Computed values

Within ωB97M-V//ωB97X-D3(BJ), the gas-phase proton-transfer reaction Ga(C2H5)(OH)2 + H2O → Ga(OH)3 + C2H6 is found to have a quantum tunnelling correction factor at 100 °C from the Eckart model for the highest transition state of 5.2, a quantum tunnelling correction factor at 200 °C from the Eckart model for the highest transition state of 2.5, a quantum tunnelling correction factor at 300 °C from the Eckart model for the highest transition state of 1.8 and a quantum tunnelling correction factor at 400 °C from the Eckart model for the highest transition state of 1.5.

Ge on Si's site near the interface of pseudomorphic Si0.5Ge0.5 on Si(001) (3.4 Å into the Si from interface 1, at a site bonded to 4 Si, Fermi level at the VBM of Si0.5Ge0.5, against Ge and Si) was studied in HSE (remark: one site in one model; not checked against measurements), where its E_form(q = 0) equals 0.04 eV.

The 108 O atoms in amorphous In-Ga-O with In:Ga = 1:1 (quenched sample no. 8, free of defects) was studied in r²SCAN (remark: not checked against measurements; a learned potential made the glass), where its site-to-site standard deviation of the initial-state oxygen 1s core-level shift equals 0.37 eV, its min. O 1s ΔE_B (initial state, vs. mean) equals -0.91 eV and its maximum initial-state O 1s binding-energy shift relative to the mean over these atoms equals 0.91 eV.

Within r²SCAN+rVV10, wurtzite ZnO with Sc on 8.33% of the cation sites and compensating vacancies on 4.17% of the cation sites (stress-free, one quasi-random Zn42Sc4O48 cell) is found to have an effective coordination number of zinc of 4.0, an average bond length of Zn of 1.967 Å, an effective coordination number of scandium of 4.1, an average bond length of Sc of 2.011 Å, an effective coordination number of oxygen of 3.8 and an average bond length of O of 1.970 Å.

Within harmonic transition-state theory on optB88-vdW//rev-vdW-DF2, the reaction Ni(tmeda)Cl2* + Al(CH3)2* → Ni(tmeda)Cl* + Al(CH3)2Cl* on Al-terminated Ni2Al3(10-11) (tmeda: tetramethylethylenediamine) (remark: the same calculation in rev-vdW-DF2 missed its lab check on barriers; a lower path, on which other bonds change too, may exist; a much lower path may exist) is found to have a log10(k_f/s⁻¹) at 200 °C, per site at unit coverages of -1.1, a log10(k_f/s⁻¹) at 300 °C, per site at unit coverages of 1.4, a log10(k_f/s⁻¹) at 400 °C, per site at unit coverages of 3.1 and a log10 of the reverse reaction rate per site in s⁻¹ at unit coverages and 300 °C of -3.4.

Within GGA-PBEsol, zirconium-doped, cation-deficient Zn0.67Mg0.33O, hexagonal BN-like polymorph with planarity enforced, 4.17% dopant and 4.17% compensating vacancies on cation sites (zero stress, one Zn28Mg16Zr2O48 special quasirandom structure (SQS)) (remark: not checked against measurements) is found to have a lattice parameter a of 3.454 Å and a c-axis lattice parameter of 4.397 Å.

A defect pair of interstitial F and a Nb atom occupying a Hf lattice site in monoclinic HfO2 in P21/c (charge -1, spin 1/2, about C1 symmetry, nucleus: O with 1 Nb at 2.02 Å and 2 Hf at 2.08 to 2.13 Å, 2.02 Å from the atom with the most spin) was studied in HSE, where its isotropic part of the ¹⁷O hyperfine tensor equals 3.38 MHz, its A_dip(¹⁷O) (A∥ = A_iso + 2A_dip) equals -3.48 MHz, its nuclear quadrupole coupling constant of ¹⁷O equals -2.16 MHz, its η_EFG equals 0.41 and its atomic spin population (Voronoi partitioning) equals 0.022 electrons.

Dissolved Li in W2C in P-31m (rich limits from the elemental reference phases or the onset of spontaneous vacancy formation, neglecting secondary compound phases) was studied in r²SCAN (remark: this method missed its lab check), where its Q (V_W mechanism, equilibrium, W-rich, from the most stable site) equals 4.44 eV and its equilibrium E_a for W-vacancy-assisted diffusion from the ground-state site, C-rich equals 4.40 eV.

Vacancy-assisted K migration in TiRu in Pm-3m (substitutional on the Ti site, paired with V_Ti) was studied in r²SCAN (remark: not checked against measurements; an upper bound; activation energies built on it missed their lab check), where its 3D migration barrier equals 2.74 eV and its energy of the highest solute–vacancy exchange transition state above the lowest-energy solute–vacancy pair equals 0.66 eV.

Within rev-vdW-DF2, the reaction Cu(hfac)(vtms)(g) + 1/2 CH3CH(CH3)OH(g) → Cu(s) + Hhfac(g) + vtms(g) + 1/2 CH3C(CH3)O(g) (Hhfac: hexafluoroacetylacetone (enol), hfac: hexafluoroacetylacetonate, vtms: vinyltrimethylsilane, SiC5H12) (remark: this method missed its lab check, putting depositions too far uphill) is found to have an electronic energy of reaction of 0.34 eV, a ΔG at 200 °C with each gas at 1 bar of -0.65 eV, a ΔG at 300 °C with each gas at 1 bar of -0.84 eV and a ΔG at 400 °C with each gas at 1 bar of -1.02 eV.

a polar o-phase (Pca21) Hf0.5Zr0.5O2 (110) film with 8 layers of metal ions and vacuum on both sides ([001] polar axis, layer-by-layer Hf/Zr ordering, peroxide-type O adsorption on both faces (1 added O per face per 37 Å²)) was studied in one-shot HSE06 on r²SCAN+rVV10 orbitals and geometries (remark: not checked against measurements; the k-mesh can miss a band edge), where its EA (bulk band edge, mean of both faces) equals 2.32 eV.

Interstitial Cl in alpha-Bi2Se3 was studied in DD-RSH-CAM (remark: a lower state may be missing; the guest may have taken a host atom's site; this method missed its lab check), where its lowest thermodynamically stable charge state equals -1 e.

hexafluoroacetylacetone (enol) adsorbed on bare β-Si3N4(0001) (not dissociated, surface concentration 0.67E14 cm-2) was studied in r²SCAN+rVV10 (remark: the surface is metastable, as it has a lower form; at best metastable, as a reacted form is lower in r2SCAN+rVV10), where its surface deformation energy equals 2.06 eV, its adsorbate strain energy (distortion/interaction analysis) equals 5.94 eV, its interaction energy between the deformed adsorbate and the deformed surface equals -13.95 eV and its dispersion component of the adsorption energy from the nonlocal correlation functional equals -0.70 eV.

Within PBEsol on r²SCAN geometries, a vanadium atom occupying a Ru lattice site in Al3Ru2 in I4/mmm (rich limits from the elemental reference phases or the onset of spontaneous vacancy formation, neglecting secondary compound phases) (remark: not checked against measurements) is found to have a V impurity formation energy in the Ru-rich limit, referenced to bulk V of 1.45 eV and a V impurity formation energy in the Al-rich limit, referenced to bulk V of -0.22 eV.

the reaction HfBr* + H* → Hf* + HBr* on Hf/N-terminated HfN(100) was studied in rev-vdW-DF2 (remark: this method missed its lab check; freeing the products takes more than this barrier; probably too high; only an estimate, as no saddle converged; a reactant or product has no intact minimum), where its activation barrier with respect to the separately adsorbed reactants equals 3.19 eV.

Co on Zr's site in monoclinic ZrO2 in P21/c (charge -1, spin 2, about C1 symmetry, nucleus: O with 1 Co at 1.95 Å and 2 Zr at 2.08 to 2.14 Å, 1.95 Å from the atom with the most spin) was studied in r²SCAN on HSE06 geometries (remark: in a test radical the isotropic part was over 25% off the all-electron value), where its isotropic part of the ¹⁷O hyperfine tensor equals -19.4 MHz and its A_dip(¹⁷O) (A∥ = A_iso + 2A_dip) equals 3.97 MHz.